DFT results

We ran HSE on the vacancy-C pair (Va_N–C_B) in h-boron nitride (P6_3/mmc) (at the measured lattice, charge +1, spin 1/2, about C2v symmetry, nucleus: B with 3 N at 1.44 to 1.50 Å, 2.45 Å from the atom with the most spin, mean of 2 alike) (remark: in a test radical the isotropic part was over 25% off the all-electron value) and found that its A(¹¹B) principal value (smallest in magnitude) is 4.46 MHz, its boron-11 HFC principal value (second largest in magnitude) is 5.36 MHz, its boron-11 HFC principal value (largest in magnitude) is 10.2 MHz and its core-polarization contribution to the ¹¹B isotropic hyperfine coupling constant is -1.18 MHz.